DFT results

PBEsol run on Ti3IrCuIn3 (space group P-6) finished: density of states within about 0.2 eV of the Fermi energy = 0.802 states/eV per atom, Hill shear modulus = 66.93 GPa, Hill-averaged Young's modulus = 170.2 GPa, elastic constant C11 = 205.9 GPa, elastic constant C12 = 80.58 GPa, elastic constant C13 = 88.32 GPa
PET-MAD-S 1.6 (machine-learned potential) run on BeZn5S4Te2 (space group P3m1) finished: average volume per atom = 21.5 Å³ per atom
HSE06 run on YRuCoB2 (space group I-4m2) finished: average volume per atom = 13.1 Å³ per atom
MACE-MPA-0 (machine-learned potential) run on Ta2Ag (space group P4/nmm) finished: lowest Γ-point phonon frequency excluding acoustic modes (imaginary reported as negative) = 62.43 cm⁻¹
SevenNet-0 (machine-learned potential) run on ordered W0.5Mo2.5Al (space group P-4m2) finished: elastic constant C44 = 73.87 GPa, Poisson's ratio from the Hill-averaged bulk and shear moduli = 0.334, longitudinal sound speed in the polycrystalline material = 6.195 km/s, polycrystalline transverse sound velocity = 3.090 km/s, θD from elastic constants = 414.4 K
WC run on Cr2Mn (space group Cmcm), (010) in-plane biaxial strain of +1.6% finished: calculated E_gap = 0.00 eV
r2SCAN+SOC run on Ca4Ga2Al (space group R-3m) finished: density of states within about 0.2 eV of the Fermi energy = 0.459 states/eV per atom
r2SCAN run on Ge2N2O (space group Cmc21), (001) in-plane biaxial strain of +1.6% finished: low-frequency dielectric constant = 7.2
HISS run on W3As4 (space group I4/mmm) finished: calculated E_gap = 0.00 eV
PBEsol run on Sr2Ag2MgO2Se2 (space group I4/mmm) finished: bulk modulus K = 74 GPa
HSE06 run on AgIn2S3I (space group Cm) finished: ρ = 4.608 g/cm3, average nearest-neighbor distance = 2.509 Å, unit cell dimension a = 13.71 Å, unit-cell parameter b = 4.022 Å, unit cell dimension c = 7.428 Å, β (conventional cell) = 99.44 deg
optB88-vdW run on CrP4 (space group Immm) finished: density of states within about 0.4 eV of the Fermi energy = 0.501 states/eV per atom, spin polarization ratio near the Fermi energy = 1.19 %, maximum atom-resolved spin moment = 1.643 μB